Computed values

Zn6TiO8 (Fm-3m, #225)
functional: TM
formation enthalpy: -1.69 eV per atom

NbCo (Pnma)
functional: HISS
V/N: 13.6 Å³ per atom